r²SCAN on HSE06 geometries predicts that the tin–nickel complex (Sn(Si)–Ni(i)) in diamond cubic silicon [#227] (charge +1, spin 1/2, about Cs symmetry, nucleus: Si with 4 Si at 2.34 to 2.47 Å and 1 Ni at 2.37 Å, 2.37 Å from the atom with the most spin, mean of 2 alike) (remark: sensitive to the k-mesh) has a net spin on the atom (in its Voronoi cell) of 0.013 electrons.
HSE06 predicts that Cl on C's site next to vanadium (V, which isn't a vacancy) on Si's site in 4H-SiC [P63mc] (4H polytype, charge +3, spin 1/2, on the quasi-cubic site of C and the quasi-cubic site of Si, about Cs symmetry, nucleus: Si with 4 C at 1.87 to 1.90 Å, 3.21 Å from the atom with the most spin, mean of 2 alike) has a net spin on the atom (in its Voronoi cell) of 0.002 electrons, a net s spin on the atom (in its PAW sphere) of 0.001 electrons and a net p spin on the atom (in its PAW sphere) of 0.001 electrons.
DD-PBE0 on HSE06 geometries predicts that La on Zr's site next to Sc on Zr's site in monoclinic ZrO2 [P21/c] (charge -1, spin 1/2, about C1 symmetry, nucleus: Sc with 7 O at 2.03 to 2.66 Å, part of the defect, 2.04 Å from the atom with the most spin) (remark: this charge is never the stable one) has a net spin on the atom (in its Voronoi cell) of -0.011 electrons.
PBEsol on HSE06 geometries predicts that the sulfur–tantalum complex (SO–TaHf) in baddeleyite-type hafnium oxide (charge -1, spin 1, on the O site with 3 Hf at a mean 2.08 Å, about C1 symmetry, nucleus: Ta with 6 O at 2.14 to 2.24 Å and 1 S at 2.33 Å, part of the defect and with the most spin) has a net spin on the atom (in its Voronoi cell) of 1.034 electrons.
HSE06 gives the nitrogen–silicon complex (NO–SiHf) in ordered Hf0.5Zr0.5O2 [#7] (polar orthorhombic phase, Hf and Zr in alternate (001) planes, charge 0, spin 1/2, on the O site with 2 Hf and 1 Zr at a mean 2.11 Å, about C1 symmetry, nucleus: Hf with 6 O at 2.10 to 2.22 Å and 1 N at 2.25 Å, 2.25 Å from the atom with the most spin) (remark: this charge is never the stable one) a net spin on the atom (in its Voronoi cell) of -0.004 electrons, a net s spin on the atom (in its PAW sphere) of -0.001 electrons, a net p spin on the atom (in its PAW sphere) of -0.001 electrons and a net d spin on the atom (in its PAW sphere) of -0.005 electrons.
r²SCAN on HSE06 geometries gives the strontium–yttrium complex (SrLa–YLa) in hexagonal lanthanum oxide (charge 0, spin 1/2, about C1 symmetry, nucleus: Y with 6 O at 2.21 to 2.47 Å, part of the defect, 2.42 Å from the atom with the most spin) (remark: a lower, rearranged state exists) a net spin on the atom (in its Voronoi cell) of -0.013 electrons.